Simulation summary

When ZrCoBi (No. 216) (-1.5% uniaxial strain along [001]) is calculated with DFT (r2SCAN), the calculated VBM–CBM gap is 1.13 eV. We ran GW (G₀W₀@PBEsol) on rock-salt CaO (Fm-3m) (+1% biaxial strain in the (001) plane) and found that its calculated VBM–CBM gap is 5.91 eV. In experiments on unstrained CaO (rock-salt, Fm-3m), the band gap is 7.09 eV. We ran GFN1-xTB (tight binding) on MoSi4C5 (No. 156) (+0.8% uniaxial strain along [11-20]) and found that its calculated VBM–CBM gap is 0.00 eV. We ran DFT (LDA) on BaSrHf2O6 (No. 225) and found that its calculated VBM–CBM gap is 3.60 eV. We ran HSE06@PBE on GeSi5N8 (No. 82) (+2.25% biaxial strain in the (100) plane, other dimensions held) and found that its calculated VBM–CBM gap is 4.61 eV. We ran HSE06@PBE on CaLaAlO4 (No. 107) and found that its calculated VBM–CBM gap is 4.99 eV. When Ti2CuZnSi4 (No. 115) (+3.6% biaxial strain in the (110) plane, other dimensions held) is calculated with DFT-PBEsol, the calculated VBM–CBM gap is 0.00 eV. We ran DFT (LDA) on SiGe5 (No. 156) (remark: doubtful: the result may owe much to the strain of another method's geometry) and found that its calculated VBM–CBM gap is 0.00 eV.